{"compound": "4H-SiC", "space_group": "P6_3mc", "system": "H–O defect pair (H_{i}–O_{C}), charge-state-specific ground-state geometry", "method": "hybrid DFT (HSE06)", "remark": "the pair may not be bound; it may have changed its form; not checked against measurements", "thermodynamic transition level ε(+3/+1) relative to the valence band maximum under +2% biaxial strain in the (001) plane [eV]": 0.203}
{"compound": "β-Si3N4", "system": "O–O defect pair (O_{i}–O_{N}), charge-state-specific ground-state geometry", "method": "hybrid DFT (HSE06)", "remark": "the supercell may bias an open shell's anisotropy; it may have changed its form; not checked against measurements", "thermodynamic transition level ε(0/-1) relative to the valence band maximum under +2% biaxial strain in the (001) plane [eV]": 1.190}
{"compound": "AlN", "system": "Y on the Al site (Y_{Al}), charge-state-specific ground-state geometry", "method": "hybrid DFT (HSE06)", "remark": "a charge isn't stable at this strain; not checked against measurements", "thermodynamic transition level ε(+1/0) relative to the valence band maximum under +2% biaxial strain in the (001) plane [eV]": -0.087}
{"compound": "monoclinic HfO2", "space_group": "P2_1/c", "system": "native Hf interstitial (Hf_{i}), charge-state-specific ground-state geometry", "method": "hybrid DFT (HSE06)", "remark": "the supercell may bias an open shell's anisotropy; it may have changed its form; not checked against measurements", "thermodynamic transition level ε(+3/+2) relative to the valence band maximum under +2% biaxial strain in the (001) plane [eV]": 4.001}